Calculated properties

| crystal | symmetry | system | method | remark | result |
|---|---|---|---|---|---|
| CuAl4 | Immm | (110) surface, 9.0 Å film | PBEsol | - | surface energy 0.94 J/m² |
| zinc-blende ZnS | F-43m | P substituting for S, 1 in 16 | PBE | doubtful | substitution energy 2.32 eV |
| TiNiGe2 | Pmn21 | - | PET-OMat-S (machine-learned potential) | - | softest optical mode frequency at q = 0 (negative if unstable) 62.98 cm^-1 |
| CuRh2S4 | I41/amd | neutral V_{Cu} defect, 28 atoms per supercell, pure elements as reference | PET-OMAD-S (machine-learned potential) | - | defect formation enthalpy ΔHf 1.60 eV |
| MgZnI4 | P2/m | sheet, 2 layers | LDA | - | ionisation energy 6.38 eV |
| Ta2W2GeSi7 | Imm2 | neutral V_{Si} defect (site 2 of 7), 24-atom simulation cell | LDA | - | mean density of states in a window of roughly ±0.4 eV centred on EF 0.383 states/eV per atom |
| LiZnP | F-43m | - | PBE0@PBE | - | calculated lowest direct bandgap 3.041 eV |
| Na3Bi | Fm-3m | - | PBEsol | - | unit-cell parameter a 7.599 Å |
| hcp La | - | (10-10) slab, film thickness 6.3 Å | PBE | - | mean density of states in a window of roughly ±0.2 eV centred on EF 2.071 states/eV per atom |
| WGeSi | I4mm | - | SevenNet-0 (machine-learned potential) | - | bulk modulus 183 GPa |
| tetragonal BiOCl | P4/nmm | ultrathin sheet, 3 monolayers | PBE+D3(BJ) | - | EA 4.81 eV |
| Sc3InGa2N6 | Cm | - | r2SCAN+SOC | - | calculated widest band gap in the vicinity of the Fermi level 1.846 eV; calculated highest occupied to lowest unoccupied eigenvalue gap 1.846 eV |
| Al2TaNbO8 | Cm | - | PBEsol | - | bulk modulus 189 GPa |
| Li2Sn5 | P4/mbm | (100) slab, film thickness 15.2 Å | PET-OMat-S (machine-learned potential) | - | surface energy 0.41 J/m² |
| Ba2Ni5Ge4 | C2/m | (100) slab, film thickness 5.4 Å | PET-OMAD-S (machine-learned potential) | - | surface energy 1.03 J/m² |
| Ta3Nb2C5 | Immm | (010) slab, film thickness 6.7 Å | PBEsol | - | surface energy 1.75 J/m² |